Task: estimate the PET-OMat-S (machine-learned potential) result for Na2MgSiSe4 in I-42m, No. 121 (remark: without LO-TO splitting).
Answer: highest-frequency Γ mode without LO–TO splitting 421 cm-1

Q: What does HSE give for IrCu4Al5 in P4/mmm (remark: without LO-TO splitting)?
A: The highest-frequency Γ mode without LO–TO splitting is 391 cm-1.

Task: estimate the TPSS result for SnSO3 in P21/m.
Answer: effective mass of electrons 0.62 m_0

Q: What does r2SCAN+SOC give for W2O5 (tungsten pentoxide) in C2/c, No. 15 ((001) in-plane biaxial strain of -3%, no out-of-plane cell relaxation)?
A: The density of electronic states g(E) within roughly 0.4 eV on either side of the Fermi level is 0.363 states/eV per atom.

Q: What does GLLB-SC give for Ga2S3 (gallium(III) sulfide) in Cm, No. 8 ([001] axis strained uniaxially by +1.6%) (remark: doubtful)?
A: The directional harmonic mean hole mass ⟨1/m_h*⟩⁻¹ is 1.193 m_0.

Task: estimate the OFR2 result for IrRu2Ti3 in I4/mmm, No. 139 (I4/mmm chemical order, 56% hetero-pairs) (remark: doubtful: it includes the strain energy of another functional's geometry).
Answer: energy relative to the ordered P4/mmm structure -3.444 meV per atom

Q: What does vdW-DF-cx give for CdZn2Y2 in P4/mbm, No. 127 (in the Y2Zn2In lattice) (remark: doubtful)?
A: The density of electronic states g(E) within roughly 0.2 eV on either side of the Fermi level is 1.074 states/eV per atom.

Task: estimate the HSE result for AgPS3 in Immm, No. 71.
Answer: formation energy from the elements -0.1 eV/atom

Task: estimate the PET-OMAD-S (machine-learned potential) result for Pb2TlKBr6 in R3, No. 146.
Answer: VRH shear modulus G 5.17 GPa, Hill Young's modulus E_H 14.24 GPa, C11 30.03 GPa, C12 18.81 GPa, C13 17.04 GPa and C33 18.23 GPa

Task: estimate the r2SCAN+D3(BJ) result for C4H20Cl6Ir2O6 in P-1, No. 2 (+1.6% equibiaxial strain in (001)).
Answer: strain energy 0.381 meV per atom and average in-plane normal stress (+ tensile, − compressive) 0.349 GPa

Task: estimate the r²SCAN result for Sn2PdAu4Ag in Pmm2, No. 25.
Answer: density of electronic states g(E) within roughly 0.2 eV on either side of the Fermi level 0.303 states/eV per atom

Task: estimate the EV93 result for Zr2WTi2C5 in R-3m (R-3m order with 0% unlike pairs).
Answer: density of electronic states g(E) within roughly 0.4 eV on either side of the Fermi level 0.241 states/eV per atom